1. GaRh7Fe6 (space group No. 148): DFT-r2SCAN E_f -0.32 eV/atom
2. lead-tin yellow type I (SnPb2O4) (space group No. 135): DFT-r2SCAN theoretical minimum vertical gap between the valence and conduction bands 2.78 eV
3. BiHf6Mg29N4 (space group No. 156), nonmagnetic calculation: DFT-r2SCAN E_f -0.38 eV/atom
4. Na4SnS4 (space group P-421c): r2SCAN+rVV10 theoretical VBM–CBM gap 2.61 eV [observed: Na4SnS4 (tetragonal, second modification): band gap = 3.25 eV]
5. AlNb (space group No. 65): DFT-r2SCAN shear modulus 76 GPa, Young's modulus (Y) 196 GPa
6. LiB4N4 (space group C2/m), (201) surface: r2SCAN+rVV10 surface energy per unit area 0.33 J m-2
7. Pd6Sr2Si (space group No. 225): a learned potential, on a structure that the potential relaxed and DFT didn't volume after relaxation with a machine-learning interatomic potential instead of DFT 18.09 Å³/atom, MLFF formation energy E_form of the MLFF-optimised structure without DFT re-optimisation -0.686 eV/atom, MLIP energy above competing phases (MLIP-relaxed structure, no DFT relaxation) 12 meV per atom
8. PdCu16Ca7O32 (space group No. 3): r2SCAN+U cell volume per atom 10.8 Å³/atom
9. Tc3C2 (space group No. 63): DFT-r2SCAN magnetic moment 0.00 Bohr magnetons per atom
10. HgPdO2 (space group C2/m): DD-r2SCANH with spin-orbit coupling difference between the lowest direct and fundamental band gaps (E_dir − Eg) in DD-r2SCANH 0.67 eV
11. C40 TaSi2, (10-11) surface plane: DFT-r2SCAN vacuum work function 4.66 eV [observed: TaSi2 (P6222): work function = 4.71 eV (298 K)]
12. La4Ti26N39 (space group P1): DFT-r2SCAN density 4.54 g/cm³, ΔE vs. competing phases 83 meV per atom, cohesive energy per atom 6.31 eV/atom
13. W33C46 (space group P321): DFT-r2SCAN E_f 0.04 eV/atom
14. Cs3TlMo2S6O24 (space group No. 147): r2SCAN+U (remark: the magnetic order is undecided) maximum magnetic moment on an individual atom 1.81 μB, saturation magnetic polarisation Js 0.12 T, energy change from FM to the most stable non-FM ordering 0.0 meV per magnetic atom
15. MgCu2SiTe4 (space group No. 82): r2SCAN+rVV10 cell volume per atom 27.4 Å³/atom
16. ZnOHF (space group No. 62), (011) surface plane: DFT-r2SCAN surface energy per unit area 0.56 J m-2